DFT results

- Ag2CdSnSeS3 in Cm: DFT-HSE06 calculated least direct gap 1.12 eV, calculated band gap with spin-orbit coupling 1.12 eV
- Bi2OS2 in C2/m, (100) surface: r2SCAN+D4 surface energy 0.22 J/m²
- Gd2Ru2O7 in Fd-3m: r2SCAN+U volume 12.2 Å³ per atom
- tetragonal ZnBe3Te4 in #121: the study of doping limits (r2SCAN, against HSE06's band edges) p-type doping limit above the valence-band top -0.80 eV, n-type doping limit below the conduction-band bottom 0.83 eV
- YInS3 in P212121: DFT-HSE06 calculated band gap 2.68 eV
- hexagonal Mg13In3(10-10) slab in #187: DFT-r2SCAN surface energy 0.65 J/m²
- tetragonal Nb5Si2As(310) slab in #140: r2SCAN+rVV10 surface energy 2.55 J/m²
- cubic Ca3Rh4Ga4 in #217, compare: mixture: DFT (LDA) volume in LDA 19.01 Å³ per atom, formation energy in LDA -0.685 eV per atom
- monoclinic Hf2Ti2N3 in #12, isolated Zr impurity: DFT-r2SCAN heat of solution of Zr -0.51 eV, heat of solution of Zr at saturation 0.15 eV, change of volume by one atom of Zr 0.9 Å³
- tetragonal Hf2Nb2Rh in #139: DFT-PBEsol net moment 0.00 μB per atom
- Nb3Be3Ga2 in Cmcm, (010) surface: DFT-r2SCAN (remark: on (010), nearest to Be) barrier to splitting adsorbed H2O in r2SCAN 0.08 eV, transition-state energy for splitting H2O in r2SCAN -0.744 eV
- monoclinic KNaTiO3 in #15: DFT-HSE06 calculated least direct gap 5.48 eV
- Sc5SbSe4 in R-3m, (10-17) surface: DFT-r2SCAN work function 3.05 eV
- tetragonal TbMn4Si2 in #136: DFT-r2SCAN mean energy of a set of vacancies 2.05 eV
- monoclinic Fe4Ni5Zn in #12: DFT-r2SCAN energy of formation -0.10 eV per atom
- rhombohedral CdIn4As4Se(11-23) slab in #160: DFT-r2SCAN surface energy 0.63 J/m²
- delafossite AgInO2(01-12) slab: the study of adsorption in HSE06 (starting from r2SCAN's structures) adsorption energy of CO by HSE06 -0.16 eV
- orthorhombic ZnAlSbTe in #31: DFT-HSE06 calculated least direct gap 2.21 eV, calculated band gap with spin-orbit coupling 1.96 eV
- Mg3ZnSe4 in Pmn21: r2SCAN+rVV10 volume 25.1 Å³ per atom
- wurtzite-derived BeSiN2: derived from a search for surface states (r2SCAN) (remark: may differ on a face or cut of like energy) share of the crystal's semilocal gap that the face keeps 72 %
- monoclinic AuSbTe in #12: r2SCAN+rVV10 net moment 0.00 μB per atom
- rock-salt ScAs in #225: DFT-PBEsol shear modulus 57 GPa, Young's modulus 143 GPa
- monoclinic HgSnS3 in #9: DFT-HSE06 calculated least direct gap 2.07 eV, calculated band gap with spin-orbit coupling 2.02 eV
- TaNb8 in I4/mmm: DFT-r2SCAN shear modulus 30 GPa, Young's modulus 84 GPa
- orthorhombic CuCrO4 in #63: DFT-HSE06 net moment 0.00 μB per atom
- orthorhombic SrY2O4(010) slab in #62: r2SCAN+rVV10 semilocal ionisation energy 4.59 eV, semilocal electron affinity 0.34 eV
- tetragonal TmPdGa5(101) slab in #123: DFT-r2SCAN work function 3.73 eV
- Cu8Sn3TaS12 in P1: B3LYP net moment 0.04 μB per atom
- Bi7Ta3O18 in C2/m: DFT-r2SCAN electronic permittivity by r2SCAN 5.73
- triclinic Ca8Tm4CuGa4Se20 in #1, non-spin-polarized: r2SCAN+rVV10 (remark: 4f levels left out) calculated band gap 0.00 eV
- orthorhombic GdMnB4(211) slab in #55: DFT-r2SCAN (remark: on (211), N next to Gd, H to B and Gd) barrier to splitting adsorbed NH3 in r2SCAN 0.71 eV, energy of NH3's fragments side by side in r2SCAN -1.25 eV, transition-state energy for splitting NH3 in r2SCAN -0.287 eV
- orthorhombic La3Ni3Zn(001) slab in #63, non-spin-polarized: DFT-PBEsol surface energy 0.99 J/m²